Computed values

LaBO3 (Pnma), at 3 GPa by PBEsol+D3(BJ) => calculated band gap 4.88 eV
PbSi4Ge5 (R3m) by TPSS => calculated band gap 0.00 eV